Simulation summary

We ran r²SCAN+rVV10 on RuO₂(100) surface (space group C2/m, monoclinic) (6.9-Å-thick slab) and found that its calculated band gap is 0.0 eV. When bulk RuO2 (phase not stated) is measured, the band gap is 0 eV (metallic, no gap).
When a Fe_Ni center in D019 InNi₃ (on 1 of 18 sublattice sites) is calculated with HSE06 hybrid DFT, the density of states within about 0.4 eV of the Fermi level is 0.320 states/eV per atom, the spin polarisation near the Fermi level is -25.52 %, the net spin moment of the cell is 12.84 μB and the largest spin moment on one atom is 3.376 μB.
When Sc₂GeTe(112̄0) surface (space group R3m, rhombohedral) (4.0-Å-thick slab) is calculated with r2SCAN meta-GGA (remark: doubtful: it includes the strain energy of another functional's geometry), the surface energy is 1.0 J/m2.
We ran DFT (PBEsol) on GaIrSrBa(112̄0) surface (space group R3m, rhombohedral) (8.7-Å-thick slab) and found that its surface energy is 0.6 J/m2.